DFT results

Q: What does rev-vdW-DF2 give for a sheet of NbW3S4Se4 (Cm) (2 layers)?
A: The electronic density of states near the Fermi level (within about 0.2 eV) is 0.393 states/eV per atom.

Q: What does HSE06 hybrid DFT give for the (10-10) surface of Al2S3 (R-3c) (5.2 Å film)?
A: The electron affinity (EA) is 3.4 eV.